1. Si(100)-(2×1) surface with one NH₂ and one H per dimer and all NH₂ groups aligned on one side of the row, reaction N-H* + Ru(tmm)(CO)3 → N-Ru(CO)3(tmm·H)* (Ru(tmm)(CO)3 = tricarbonyl(trimethylenemethane)ruthenium), simulation cell cross-section 1.18 nm²: rev-vdW-DF2//r²SCAN+rVV10 (remark: r2SCAN+rVV10 missed its lab check on barriers; the saddle may be that of another motion) activation barrier (from the adsorbed state) 1.07 eV, transition-state energy (relative to the separated reactants) 0.61 eV
2. bare Cu(111), reaction C2H5S* → C2H4 + SH* at a full inhibitor layer of ethanethiol (bound by EtSH → C2H5S* + ½ H2; 6.1 per nm²), 1.48 nm² cell: RPBE//r²SCAN+rVV10 (remark: r2SCAN+rVV10 missed its lab check on layers' densities and losses; a lower path may exist) activation barrier 1.72 eV